Computed values

| Compound | Symmetry | Case | Functional | Remark | Result |
|---|---|---|---|---|---|
| TaPdNiTe3 | P21/m, no. 11 | sheet, thickness of 2 layers | N12 | - | density of states within about 0.2 eV of the Fermi level 0.380 states/eV per atom |
| PtAu4Ag4 | I4/mmm | (001) surface, 8.2 Å film | HSE | doubtful: the k-mesh, or the interpolation on it, may be too coarse | density of states within about 0.2 eV of the Fermi level 0.242 states/eV per atom |
| MoNiB2 | P21/m, no. 11 | (110) slab, film thickness 11.6 Å | GGA-PBEsol | - | density of states within about 0.2 eV of the Fermi level 0.443 states/eV per atom |
| Co3In2O8 | C2/m | (110) surface, 14.8 Å film | GGA-PBEsol | - | density of states within about 0.2 eV of the Fermi level 0.536 states/eV per atom; spin polarisation near the Fermi level -66.88 %; largest spin moment on one atom 1.629 μB |
| Mg6AuBi2 | P-62m, no. 189 | (10-10) slab, film thickness 19.8 Å | GGA-PBEsol | - | density of states within about 0.2 eV of the Fermi level 0.188 states/eV per atom |
| RhPt3Sb8 | R-3 | (0001) surface, 11.1 Å film | SOGGA | - | density of states within about 0.2 eV of the Fermi level 0.468 states/eV per atom |
| Ba3In2Bi4 | - | (010) film, about 7 Å thick (on the ordered crystal's own axes), with Tl for the outermost In | r²SCAN | - | density of states within about 0.2 eV of the Fermi level 0.408 states/eV per atom |
| La2Ni3Si2 | C2/m, no. 12 | - | GGA-PBEsol | - | density of states within about 0.2 eV of the Fermi level 0.707 states/eV per atom |
| Ca2ScO3 | - | (001) film, about 10 Å thick ({110} on the underlying cubic axes), with Mg for the outermost Ca | GGA-PBEsol | - | density of states within about 0.2 eV of the Fermi level 0.277 states/eV per atom |
| Pd8CuIn2 | C2/m, no. 12 | (100) slab, film thickness 13.3 Å | HSE | - | density of states within about 0.2 eV of the Fermi level 0.310 states/eV per atom |
| Pt2Sn3 | R-3c, no. 167 | (10-11) slab, film thickness 8.3 Å | r2SCAN+SOC | doubtful | density of states within about 0.2 eV of the Fermi level 0.476 states/eV per atom |
| MgSc2Ir | - | (110) film, about 9 Å thick (on the ordered crystal's own axes), with Rh for the outermost Ir | HISS | - | density of states within about 0.2 eV of the Fermi level 0.707 states/eV per atom |